Simulation summary

MoSi₂ (I4/mmm), randomly located silicon vacancy defects (V_Si), c = 12.2/100 per lattice site, or 18% relative to Si sites only, static ions, directional average by LDA + Kubo-Greenwood on PBEsol geometries (remark: not checked against measurements; over 15% unsure, as the sampled cells differ; the host has few or slow carriers, so it may be off severalfold; the lattice partly rebuilt itself on relaxing; a cell changed shape, which a film might not allow; not fully relaxed) → residual electrical resistivity 243 micro-ohm cm, residual resistivity per unit defect concentration 20 μΩ cm per % of sites
a-InGaZnO₄ (cooling rate 3 K/ps), O atom (bonded to 2 In and 1 Ga; 3.21 Å from the defect) at interstitial H (charge -1; as a hydroxyl; nearest metals Ga at 2.5 Å, Zn at 2.5 Å, In at 2.6 Å, In at 2.6 Å and Zn at 3.3 Å) by LAK on r2SCAN geometries (remark: such values missed their lab check; a learned potential made the glass; it may ionize in a larger cell; metals trap two of the electrons, and in HSE06 such forms are almost never as stable as charge +1) → C_Q(¹⁷O) 3.97 MHz